DFT results

AlB<sub>6</sub>P<sub>5</sub>As<sub>2</sub> (Cm), neutral aluminum on the phosphorus site (site 2 of 5), 42-atom cell, μ<sub>i</sub> = μ<sub>i</sub>(pure element) by DFT-HSE06 (remark: doubtful: it includes the strain energy of another functional's geometry) → formation energy 2.0 eV
Sr<sub>2</sub>ZnAsBi (Cmc2<sub>1</sub>), neutral strontium vacancy (10-fold site), 30-atom cell, μ<sub>i</sub> = μ<sub>i</sub>(pure element) by DFT-PBEsol (remark: doubtful) → formation energy 3.6 eV
Cu<sub>3</sub>Zn (C2/m), neutral zinc vacancy, 32-atom cell, Zn-rich growth conditions by DFT (LDA) (remark: doubtful: it includes the strain energy of another functional's geometry) → formation energy 1.8 eV
Ag<sub>2</sub>CuAl<sub>4</sub> (Imm2), neutral silver vacancy (next to 2 Ag, 9 Al and 1 Cu), 35-atom cell, μ<sub>i</sub> = μ<sub>i</sub>(pure element) by DFT-PBEsol → formation energy 0.7 eV
Zn<sub>4</sub>S<sub>3</sub>Te (Cm), neutral tellurium vacancy (site 1 of 2), 32-atom cell, μ<sub>i</sub> = μ<sub>i</sub>(pure element) by DFT-HSE06 → formation energy 2.8 eV
SnSi<sub>2</sub>Ge<sub>3</sub> (P6<sub>3</sub>mc), neutral silicon on the germanium site (next to 3 Si and 1 Sn), 36-atom cell, μ<sub>i</sub> = μ<sub>i</sub>(pure element) by MACE-MPA-0 (machine-learned potential) → formation energy 0.0 eV
MnRhCoZn (F-43m), neutral cobalt on the zinc site, 32-atom cell, μ<sub>i</sub> = μ<sub>i</sub>(pure element) by DFT-PBEsol → formation energy 0.9 eV
Hg<sub>6</sub>SSe<sub>5</sub> (Cm), neutral interstitial selenium, 24-atom cell, μ<sub>i</sub> = μ<sub>i</sub>(pure element) by DFT-PBEsol → formation energy 1.1 eV
Pd<sub>6</sub>Au<sub>5</sub>Al (Immm), neutral palladium vacancy (next to 2 Al, 6 Au and 5 Pd), 24-atom cell, μ<sub>i</sub> = μ<sub>i</sub>(pure element) by PET-MAD-S 1.6 (machine-learned potential) (remark: doubtful: it relaxed to a cell whose proportions differ from the given one's by over 8%) → formation energy 1.2 eV
TiAgCuAl9 (P4mm), neutral Al vacancy (next to 2 Ag, 8 Al and 2 Cu), 24-atom cell, from the pure elements by DFT-PBEsol (remark: doubtful) → formation energy 0.5 eV
Ga2Al4AsSb5 (Pmm2), neutral Li interstitial, 24-atom cell, from the pure elements by DFT-HSE06 (remark: doubtful: it includes the strain energy of another functional's geometry) → formation energy 0.4 eV
Al<sub>5</sub>PSb<sub>4</sub> (Imm2), neutral antimony on the phosphorus site, 70-atom cell, μ<sub>i</sub> = μ<sub>i</sub>(pure element) by DFT-PBEsol → formation energy 0.7 eV